Calculations on Zn7S2Te5 in R3m with r²SCAN yield a ΔE_f of -0.62 eV/atom. With HISS, we obtain for a neutral vacant silver site (site 3 of 3) in Ag5Zn2Ga4 in P-1, triclinic (33-atom host supercell) a near-Fermi-level density of states (DOS, window half-width ≈ 0.4 eV) of 0.226 states/eV per atom. Calculations on the (010) surface of InGa3N3As in Cm, monoclinic (8.7-Å-thick slab) with r²SCAN+D4 yield an ionization potential (IP) of 5.03 eV. Calculations on CaRh3O4 in Pm-3n, cubic with HSE06 yield a near-Fermi-level density of states (DOS, window half-width ≈ 0.4 eV) of 0.427 states/eV per atom. With HSE06, we obtain for arsenic substituting for selenium in Ca4SeTe3 in Cmmm, orthorhombic (site fraction 1/4) a calculated maximum gap around the Fermi energy of 1.985 eV and a calculated electronic gap between occupied and empty levels of 0.000 eV. Calculations on a neutral vacant sulfur site (next to 6 Sc) in YSc3C2S2 in P3m1, trigonal (32-atom host supercell) with PBEsol yield a near-Fermi-level density of states (DOS, window half-width ≈ 0.4 eV) of 0.241 states/eV per atom. Calculations on a neutral vacant silver site (site 2 of 2) in AgPS4 in P-1, triclinic (36-atom host supercell) with HLE17 yield a total spin magnetic moment of the cell of 1.01 μ_B and a largest atomic spin magnetic moment of 0.289 μ_B. Calculations on A15 Ta3Sn with BEEF-vdW yield a near-Fermi-level density of states (DOS, window half-width ≈ 0.4 eV) of 1.008 states/eV per atom. Calculations on the (11-20) surface of Pt2PdGe4 in R-3m, rhombohedral (6.0-Å-thick slab) with MS-PBEl yield a work function Φ of 4.59 eV. With r²SCAN, we obtain for a neutral fluorine interstitial in ScInCrF6 in C2, monoclinic (27-atom host supercell) a total spin magnetic moment of the cell of 11 μ_B and a largest atomic spin magnetic moment of 3.277 μ_B. Calculations on iodine substituting for selenium (next to 4 Hg) in Hg3Zn5S5Se3 in P3m1, trigonal (site fraction 1/9) with HSE06 yield a calculated electronic gap between occupied and empty levels of 0.000 eV. With SCAN+rVV10, we obtain for a neutral vacant arsenic site in Ca2AlGeAs in P-1, triclinic (30-atom host supercell) a calculated electronic gap between occupied and empty levels of 0.000 eV. Calculations on BaAuAl2Ge in I4mm with r²SCAN yield a calculated bandgap of 0.00 eV. With TPSSh, we obtain for selenium substituting for ruthenium in Ba2LaRuO6 in R-3, rhombohedral (site fraction 1/4) (remark: not the ground state) a total spin magnetic moment of the cell of 4 μ_B and a largest atomic spin magnetic moment of 0.953 μ_B. Calculations on gold substituting for tin in K2NiF4-type Ba2SnO4 (site fraction 1/5) with r²SCAN yield a substitutional energy of 6.23 eV. Calculations on Sr4Mg2BiP3 in Cm, monoclinic with PBEsol yield an electron effective mass m* of 0.31 mₑ.